Ni₆GeSi₅ (Pm) / PBE / N(E) within ~0.4 eV of EF 0.296 states/eV per atom
YAl₄N₅ (C2/m) / PBEsol / unit-cell parameter a 9.861 Å / b lattice parameter 2.982 Å / c-axis length 7.480 Å / ρ_calc 4.578 g/cc / mean nearest-neighbour distance 2.009 Å / conventional-cell β 118.3 deg
HfSnSe₂Te₂ (Pm), free-standing 2D crystal, 1 monolayer / rev-vdW-DF2 / N(E) within ~0.2 eV of EF 0.209 states/eV per atom
MgZn2Te3 (P3m1), (11-20) surface, 8.7 Å film / PBEsol / ionisation energy 5.4 eV
Cd₃Zn₃Se₂Te₄ (P3m1) / PBEsol / unit-cell parameter a 4.325 Å / c-axis length 21.47 Å
L12 PdCu3 (Pm-3m), (111) surface, 8.6 Å film / PBE / WF 4.8 eV
CaYAgGe (C2/m), (100) slab, film 5.5 angstroms in thickness / rev-vdW-DF2 / computed band gap 0.0 eV
2H-SiC (P6₃mc), (10-10) slab, H-capped slab of thickness 16.0 Å / PBE / ionisation energy 5.0 eV
bct C (I4/mmm), neutral V_C defect, supercell size: 32 atoms / HSE06 (remark: doubtful) / net magnetic moment of the simulation cell (spin only) 1.998 μ_B
AlPN2 (C2/m), sheet, 2 layers / PBE0@PBE / electron affinity 3.4 eV
ZrGeO₄ (I-4m2) / MACE-MPA-0+D3(BJ) (machine-learned potential) / ΔEf -2.6 eV atom⁻¹
SnSiTe (P4/nmm) / LDA / N(E) within ~0.2 eV of EF 0.471 states/eV per atom